r2SCAN+rVV10 predicts that the V_{Au}^0 defect (site 1 of 2) in triclinic AuAsS4 (P-1, #2) (36 atoms per supercell) has a total magnetic moment per cell of 1 Bohr magnetons and a maximum local spin moment of 0.229 Bohr magnetons.
PET-OMat-S (machine-learned potential) predicts that tetragonal In6Te2SeS12 (I4/m, #87) has a C11 of 36.99 GPa, a C12 of -11.10 GPa, a C13 of 4.07 GPa, a C33 of 70.67 GPa, a C44 of -7.73 GPa and a largest normal-mode wavenumber at the simulation cell's Brillouin-zone center of 335.7 cm^-1.
DFT-PBEsol gives U2PN2 (I4/mmm) a magnetization M of 0.55 μ_B/atom.
DFT (LDA) predicts that the (110) face of cubic NbFe2In (Fm-3m, #225) (8.6 Å thick layer) has a work function Φ of 4.74 eV.
PBE0-1/3 predicts that Si7Ge4Sn3 (Cm) has a calculated largest energy gap near the Fermi level of 2.114 eV and a calculated energy of the lowest unoccupied state relative to the highest occupied state of 2.114 eV.
TM predicts that the (100) face of monoclinic Pb7S3Se4 (C2/m, #12) (8.6 Å thick layer) has a valence band maximum below the vacuum level of 4.51 eV.
DFT (LDA) predicts that tetragonal ordered ScCoGe0.5Si0.5 (P4mm, #99) has a D(E) averaged from about 0.4 eV below to about 0.4 eV above E_F of 0.795 states/eV per atom.
DFT (LDA) predicts that the (110) surface of Y3CoTe (P21/m) (10.4 Å film) has a D(E) averaged from about 0.2 eV below to about 0.2 eV above E_F of 0.957 states/eV per atom.
DFT-r2SCAN predicts that the (100) face of orthorhombic WTiSi2 (Pmn2_1, #31) (6.0 Å thick layer) has a D(E) averaged from about 0.2 eV below to about 0.2 eV above E_F of 0.612 states/eV per atom.
DFT-PBEsol predicts that monoclinic SrGe2Sb2 (C2/m, #12) has a Voigt–Reuss–Hill shear modulus of 28.47 GPa, a Young's modulus (Voigt–Reuss–Hill average) of 70.96 GPa, a Poisson's ratio (Voigt–Reuss–Hill average) of 0.246, a polycrystalline longitudinal elastic wave velocity v_l of 3.837 km/s, a v_t (polycrystal) of 2.227 km/s and a Debye temperature from elastic wave velocities of 243.6 K.
DFT-r2SCAN predicts that the Pd_{Ag} defect (site 6 of 6) in trigonal Ag2Cu (P3m1, #156) (substituted fraction x = 1/24) has a ΔE_sub of -0.47 eV.
DFT-PBEsol gives the (010) surface of ScBiO3 (P21/c) (11.1 Å film) a surface formation energy of 0.93 J/m^2.